Calculated properties

Calculations on rhombohedral germanium monotelluride [R-3m, No. 166] with r2SCAN+rVV10 yield a calculated band-gap energy of 0.3 eV. In experiments on GeTe (amorphous), the optical gap is 0.7 eV (amorphous). With DFT-r2SCAN, we obtain for hexagonal Nb2Y3Si3 [P63/mcm, No. 193] a formation energy per atom of -0.7 eV/atom. Calculations on orthorhombic barium peroxide [Pnma, No. 62] with DFT-r2SCAN yield a volumetric mass density of 5.62 g/cm³ and a cohesive energy of 4.64 eV/atom. Measurements on BaO2 (tetragonal, I4/mmm) find a density of 5.43 g/cm³. Calculations on β-tungsten diphosphide with DFT-PBE yield a volumetric mass density of 9.13 g/cm³, an E_hull (compound itself excluded from the hull) of -54 meV/atom, a cohesive energy of 5.52 eV/atom and a total DOS at the Fermi energy of 0.19 per eV per atom. Experiment gives it a density of 9.17 g/cm³ (MoP2 type). With DFT-r2SCAN, we obtain for trigonal SnTl2F6 [P-3m1, No. 164] a V/N of 17 Å3/atom. With PET-MAD (on structures that it relaxed, not DFT), we obtain for the antiperovskite ZnNi3N(100) surface a MLIP activation barrier Ea for NH3 dissociation from the gas phase at MLIP-optimized geometries of 0.19 eV and a ΔE‡(NH3* dissociation, MLIP//MLIP) of 1.41 eV. Calculations on the triclinic RhBiF8(001) surface [P-1, No. 2] with r2SCAN+rVV10 yield an ionization energy of 8.7 eV. Calculations on hexagonal Ga3InN4 [P63mc, No. 186] with DFT-r2SCAN yield a formation energy per atom of -0.5 eV/atom.